PET-OMat-S (machine-learned potential) gives LaIrGa3 [I4mm] a VRH shear modulus G of 25.20 GPa, a Hill Young's modulus E_H of 68.55 GPa, a single-crystal elastic constant C11 of 117.2 GPa, a single-crystal elastic constant C12 of 51.29 GPa, a single-crystal elastic constant C13 of 68.07 GPa and a single-crystal elastic constant C33 of 134.0 GPa.
MACE-MPA-0 (machine-learned potential) gives LaCoIr [Imma] a VRH shear modulus G of 27.78 GPa, a Hill Young's modulus E_H of 77.83 GPa, a max. Γ phonon freq. (computed cell) of 188.8 cm^-1, a ΔH_mix relative to LaIr2 (Fd-3m) and LaCo2 (Fd-3m) of -29.55 meV atom⁻¹, a VRH Poisson's ratio of 0.401 and a longitudinal sound velocity v_l (polycrystalline) of 3.743 km s⁻¹.
PET-OMat-S (machine-learned potential) gives Sc5Ru4Pt [P4/mmm] a VRH shear modulus G of 48.37 GPa, a Hill Young's modulus E_H of 129.9 GPa, a single-crystal elastic constant C11 of 215.6 GPa, a single-crystal elastic constant C12 of 101.7 GPa, a single-crystal elastic constant C13 of 96.42 GPa and a single-crystal elastic constant C33 of 220.9 GPa.
PET-OMat-S (machine-learned potential) gives ordered MgGeP0.5As1.5 [C2] a VRH shear modulus G of 27.65 GPa, a Hill Young's modulus E_H of 70.70 GPa, a VRH Poisson's ratio of 0.279, a longitudinal sound velocity v_l (polycrystalline) of 4.890 km s⁻¹, a polycrystalline transverse sound velocity of 2.709 km s⁻¹ and a Debye temperature Θ_D from the average sound velocity of 308.2 K.
PET-OMat-S (machine-learned potential) predicts that Ca3Zn2Ga [P4/mmm] has a VRH shear modulus G of 23.26 GPa, a Hill Young's modulus E_H of 56.61 GPa, a single-crystal elastic constant C11 of 53.57 GPa, a single-crystal elastic constant C12 of 24.92 GPa, a single-crystal elastic constant C13 of 21.95 GPa and a single-crystal elastic constant C33 of 55.26 GPa.
MACE-MPA-0 (machine-learned potential) gives IrGaO4 [I4_1md] a VRH shear modulus G of 70.14 GPa, a Hill Young's modulus E_H of 187.2 GPa, a single-crystal elastic constant C11 of 341.5 GPa, a single-crystal elastic constant C12 of 68.04 GPa, a single-crystal elastic constant C13 of 136.9 GPa and a single-crystal elastic constant C33 of 338.8 GPa.
PET-MAD-S 1.6 (machine-learned potential) gives ordered Cd0.6Zn0.4S0.4Se0.6 [R3m] a VRH shear modulus G of 20.09 GPa, a Hill Young's modulus E_H of 53.85 GPa, a single-crystal elastic constant C11 of 84.63 GPa, a single-crystal elastic constant C12 of 40.47 GPa, a single-crystal elastic constant C13 of 38.20 GPa and a single-crystal elastic constant C33 of 104.2 GPa.
r2SCAN gives ZnCd5O6 [P31m] a VRH shear modulus G of 19.12 GPa, a Hill Young's modulus E_H of 54.28 GPa, a ΔH_mix relative to ZnO (P63mc) and CdO (P63mc) of 6.003 meV atom⁻¹, a VRH Poisson's ratio of 0.419, a longitudinal sound velocity v_l (polycrystalline) of 4.609 km s⁻¹ and a polycrystalline transverse sound velocity of 1.716 km s⁻¹.
MACE-MPA-0 (machine-learned potential) gives YSi2TaO8 [I-4m2] a VRH shear modulus G of 85.97 GPa, a Hill Young's modulus E_H of 224.8 GPa, a single-crystal elastic constant C11 of 352.9 GPa, a single-crystal elastic constant C12 of 68.90 GPa, a single-crystal elastic constant C13 of 122.8 GPa and a single-crystal elastic constant C33 of 438.3 GPa.
PET-OMat-S (machine-learned potential) predicts that Hf3Pt2NiAl3 [P-62m] has a VRH shear modulus G of 65.29 GPa, a Hill Young's modulus E_H of 171.2 GPa, a single-crystal elastic constant C11 of 237.4 GPa, a single-crystal elastic constant C12 of 94.44 GPa, a single-crystal elastic constant C13 of 131.9 GPa and a single-crystal elastic constant C33 of 173.0 GPa.
PBEsol predicts that ordered Zr0.25Ti0.75PtPd2 [I4/mmm] has a VRH shear modulus G of 108.2 GPa, a Hill Young's modulus E_H of 279.5 GPa, a max. Γ phonon freq. (computed cell) of 226.7 cm^-1, a ΔH_mix relative to ZrPtPd2 (P4/mmm) and TiPtPd2 (P4/mmm) of 4.091 meV atom⁻¹, a VRH Poisson's ratio of 0.292 and a longitudinal sound velocity v_l (polycrystalline) of 5.316 km s⁻¹.
PBEsol predicts that Mg2AgGaS4 [I-42m] has a VRH shear modulus G of 19.54 GPa, a Hill Young's modulus E_H of 53.21 GPa, a single-crystal elastic constant C11 of 81.46 GPa, a single-crystal elastic constant C12 of 58.55 GPa and a single-crystal elastic constant C13 of 55.87 GPa.
MACE-MPA-0 (machine-learned potential) predicts that Cu4In2SnSb [Pm] has a VRH shear modulus G of 15.84 GPa, a Hill Young's modulus E_H of 44.15 GPa, a max. Γ phonon freq. (computed cell) of 167.8 cm^-1, a ΔH_mix relative to Cu2InSn (Pmc21) and Cu2InSb (Pmc21) of -0.473 meV atom⁻¹, a VRH Poisson's ratio of 0.394 and a longitudinal sound velocity v_l (polycrystalline) of 3.349 km s⁻¹.
MACE-MPA-0 (machine-learned potential) predicts that ordered GaP0.8As0.2 [I-4m2] has a VRH shear modulus G of 41.69 GPa, a Hill Young's modulus E_H of 106.3 GPa, a single-crystal elastic constant C11 of 140.4 GPa, a single-crystal elastic constant C12 of 38.05 GPa, a single-crystal elastic constant C13 of 58.84 GPa and a single-crystal elastic constant C33 of 117.1 GPa.
PET-OMAD-S (machine-learned potential) predicts that Pd2MgAl [P4/mmm] has a VRH shear modulus G of 38.54 GPa, a Hill Young's modulus E_H of 105.1 GPa, a VRH Poisson's ratio of 0.363, a longitudinal sound velocity v_l (polycrystalline) of 4.894 km s⁻¹, a polycrystalline transverse sound velocity of 2.270 km s⁻¹ and a Debye temperature Θ_D from the average sound velocity of 311.0 K.
PET-OMat-S (machine-learned potential) gives TaV7Cr2Mn2 [I4mm] a VRH shear modulus G of 59.35 GPa, a Hill Young's modulus E_H of 162.1 GPa, a max. Γ phonon freq. (computed cell) of 319.9 cm^-1, a ΔH_mix relative to V4CrMn (P4/mmm) and Ta4CrMn (P4/mmm) of 17.14 meV atom⁻¹, a VRH Poisson's ratio of 0.366 and a longitudinal sound velocity v_l (polycrystalline) of 5.916 km s⁻¹.